Simulation summary

Compound & Symmetry & Functional & α at 589 nm (direct transitions only) [per μm] & Theoretical maximum power conversion efficiency of a 0.5 μm thick solar cell from direct absorption [%] \\
\hline
barium bismuth indium oxide Ba$_{2}$BiInO$_{6}$ & #201 & r²SCAN shifted to the HSE06 gap & 8.6 & 21.2 \\
Ga7AlSb8 & F-43m & r²SCAN+rVV10 shifted to the HSE06 gap & 11 & 27.7 \\